Calculated properties

amorphous In-Ga-O with In:Ga = 1:5, O atom (bonded to 3 Ga; to 4 Ga without the defect; 3.64 Å from the defect) at an O vacancy holding one H (charge +1; as H on metal; the missing O was bonded to 1 In and 2 Ga; nearest metals Ga at 1.7 Å, In at 2.2 Å, Ga at 2.8 Å, Ga at 3.0 Å and Ga at 3.3 Å) / LAK on r2SCAN geometries (remark: such values missed their lab check; a learned potential made the glass; includes a lasting rearrangement of the glass) / ¹⁷O quadrupolar coupling constant C_Q: 3.92 MHz
amorphous In-Zn-O with In:Zn = 2:1, O atom (bonded to 2 In and 2 Zn; 2.64 Å from the defect) at interstitial H (charge -1; as H on metal; nearest metals Zn at 1.8 Å, In at 1.9 Å, Zn at 2.3 Å, Zn at 2.9 Å and In at 3.5 Å) / HSE06 on r2SCAN geometries (remark: such values missed their lab check; a learned potential made the glass; usually not the lowest form at this charge) / ¹⁷O quadrupolar coupling constant C_Q: 1.62 MHz